With ωB97M-V//ωB97X-D3(BJ), we obtain for gaseous TiCl2(NEt2) (name: dichloro(diethylamido)titanium) a Ti 3d AO contribution to the ionized MO (vertical ionization) of 80 %, a Ti 4s AO contribution to the ionized MO (vertical ionization) of 11 %, a proportion of the orbital losing an electron on vertical ionization that is not described by the free atoms' occupied shells of 5 % and an rms radius of the orbital vacated by ionization without geometry relaxation of 1.2 angstrom. With RPBE ΔSCF on r2SCAN+rVV10 geometries, we obtain for a surface Rh atom (bonded to 9 Rh, and to Al of the adsorbate; level with the adsorbate-free surface's top heavy atom) beside intact adsorbed AlCl3 on bare Rh(111) surface (adsorbed at a surface density of 1.01 × 10¹⁴ per cm²) (remark: its lab check passed, but had no case like this; at best metastable, as a reacted form is lower) a BE(Rh 3d5/2) relative to the Fermi edge with single-line experimental calibration of 306.82 eV and a binding energy offset of the rhodium 3d5/2 photoemission peak from the substrate's own peak of -0.40 eV. With r2SCAN+rVV10, we obtain for an unsupported 6-cation-layer ZrO2 (001) slab cleaved from the tetragonal P42/nmc phase (1 oxygen per 26 Å² of each face exchanged for 2 chlorine apiece, indices for lattice parameters 3.6, 3.6 and 5.2 Å) (remark: not checked against measurements; it may have no barrier to the lower form; only metastable) an interlayer relaxation between cation layers 1 and 2 relative to the bulk (numbered from the surface, averaged over both faces) of -3.0 %, an interlayer relaxation between cation layers 2 and 3 relative to the bulk (numbered from the surface, averaged over both faces) of 0.2 % and an interlayer relaxation between cation layers 3 and 4 relative to the bulk (numbered from the surface, averaged over both faces) of -0.6 %. With transition-state theory on HSE06-D3(BJ)//r2SCAN+rVV10, we obtain for the reaction O-H* + HfCp(NMe2)3 → O-Hf(C5H5)(NMe2)2* + HNMe2 (HfCp(NMe2)3 = (cyclopentadienyl)tris(dimethylamido)hafnium) at a full inhibitor layer of butanoic acid (bound by nPrCOOH + OH* → C4H7O2* + H2O; 3.4 per nm²) on amorphous SiO2 with 4.1 OH per nm² (1.45 nm² cell, gas at 10 Pa) (remark: not checked against measurements; from a constrained structure, not a true saddle; one patch of a glass that a learned potential made; the separated products may be too high; the slab has a lower form; with estimated vibrations) a log10 of the net turnover frequency in s⁻¹ at 150 °C, neglecting competing reactions of -12.5, a log10 of the net turnover frequency in s⁻¹ at 250 °C, neglecting competing reactions of -11.1 and a log10 of the net turnover frequency in s⁻¹ at 350 °C, neglecting competing reactions of -10.1. With PBEsol + Boltzmann transport with a constant relaxation time, we obtain for InNi2Y2 in P4/mbm (DFT-r2SCAN optimised crystal structure) (remark: the same calculation in r2SCAN missed its lab check on Hall coefficients for a constant mean free path; a component's sign depends on the scattering that is assumed) a 295 K ordinary Hall coeff. (low field, B along a, − for electrons, + for holes) of -0.696 ×10⁻¹⁰ m³/C, a RH (ordinary, B → 0, B ∥ c, T = 295 K, negative if electron-like) of -2.24 ×10⁻¹⁰ m³/C and a directional mean of the ordinary Hall coefficient for ωcτ ≪ 1 at 295 K (RH < 0 for electrons) of -1.21 ×10⁻¹⁰ m³/C. With r2SCAN meta-GGA, we obtain for an O atom (bonded to 1 In, 2 Ga and 1 Zn; 3.14 Å from the defect) at interstitial H (charge -1; as H on metal; nearest metals Zn at 1.7 Å, Ga at 1.8 Å, Zn at 2.2 Å, Ga at 2.9 Å and Ga at 3.1 Å) in low-density amorphous InGaZnO4 (5.53 g/cm³) (remark: such values missed their lab check; a learned potential made the glass; usually not the lowest form at this charge) a ¹⁷O QCC (C_Q) of 2.83 MHz and a quadrupole asymmetry parameter η of 0.82. Calculations on tetrakis(ethylmethylamido)hafnium adsorbed on a full inhibitor layer of 3-hexyne (bound by hexyne → C6H9* + ½ H2; 2.7 per nm²), less one molecule per cell, on pristine Cu(111) (A = 1.48 nm² per cell) with optB88-vdW//r2SCAN+rVV10 (remark: not checked against measurements) yield a molecular ΔE_ads (negative for binding) of -1.31 eV. With rev-vdW-DF2, we obtain for the reaction Mo(CH2CHCH2)Cp(CO)2* → Mo(CH2CHCH2)Cp(CO)* + CO* on Mo(110) precovered with 4.6 H per nm² (1.75 nm² cell) a transition-state Mo–C bond length for the bond being broken of 2.86 angstrom, a magnitude of the imaginary frequency at the transition state in the rigid-slab approximation of 126 cm⁻¹, a q_Bader(ads) at the TS of -2.68 e and a zero-point energy contribution to the forward activation barrier of 0.00 eV. With transition-state theory on r2SCAN+rVV10, we obtain for tetrakis(dimethylamido)hafnium adsorbed on a full inhibitor layer of chlorotrimethylsilane (bound by SiMe3Cl → SiC3H8Cl* + ½ H2; 1.9 per nm²), less one molecule per cell, on bare Ru(0001) (1.57 nm² cell, gas at 10 Pa) (remark: not checked against measurements; the inhibitors move aside, over an unknown barrier; the reference layer relaxed to a lower form; with estimated vibrations) a lg θeq for molecular adsorption at 250 °C, with no reactions considered of 0.0. With r2SCAN meta-GGA, we obtain for polar orthorhombic (Pca21) ZrO2 with N on 1.56% of the anion sites and F on 1.56% of the anion sites (fully relaxed Zr32O62NF supercell) (remark: not checked against measurements) a calculated bandgap energy (counting any defect levels) of 4.17 eV. With ωB97M-V//ωB97X-D3(BJ), we obtain for gaseous Ti(OMe) (name: methoxotitanium) (remark: a ground state's spin is unsure) a Ti 3d AO contribution to the ionized MO (vertical ionization) of 88 %, a proportion of the orbital losing an electron on vertical ionization that is not described by the free atoms' occupied shells of 6 % and an rms radius of the orbital vacated by ionization without geometry relaxation of 1.1 angstrom. With PBE0-D3(BJ), we obtain for the gas-phase reaction Hf(OiPr)4 → Hf(OH)(OiPr)3 + propene a modulus of the imaginary harmonic frequency of the transition structure of 1827 cm⁻¹, a length of the C-H bond being cleaved at the first-order saddle point of 1.315 angstrom, a length of the O-C bond being cleaved at the first-order saddle point of 2.010 angstrom and a r‡(O···H), forming of 1.339 angstrom.